| formula | system | method | remark | result |
|---|---|---|---|---|
| OH-terminated amorphous HfO2 (6.7 OH nm⁻²) | MoCl5 adsorbed on a full inhibitor layer of bis(dimethylamino)dimethylsilane (bound by SiMe2(NMe2)2 + H* → SiC4H12N* + C2H7N; 1.7 per nm²), 1.19 nm² of surface per supercell | transition-state theory on HSE06-D3(BJ)//r²SCAN+rVV10 | not checked against measurements; its electronic state is in doubt; one patch of a glass that a learned potential made; with estimated vibrations | Arrhenius activation energy of molecular desorption (400 °C) 0.75 eV; log10 of the rate constant of molecular desorption in s⁻¹ (250 °C) 9.3; log10 of the rate constant of molecular desorption in s⁻¹ (400 °C) 11.0; log10 of the rate constant of molecular desorption in s⁻¹ (550 °C) 12.0 |
| pristine W(110) | MoF6 adsorbed on a full inhibitor layer of bis(dimethylamino)dimethylsilane (bound by SiMe2(NMe2)2 → SiC4H12N* + C2H6N*; 1.3 per nm²), 1.48 nm² of surface per supercell | transition-state theory on r²SCAN+rVV10 | not checked against measurements; with estimated vibrations | Arrhenius activation energy of molecular desorption (400 °C) 3.09 eV; log10 of the prefactor of molecular desorption in s⁻¹ (400 °C) 16.6; log10 of the rate constant of molecular desorption in s⁻¹ (250 °C) -13.2; log10 of the rate constant of molecular desorption in s⁻¹ (400 °C) -6.6; log10 of the rate constant of molecular desorption in s⁻¹ (550 °C) -2.4 |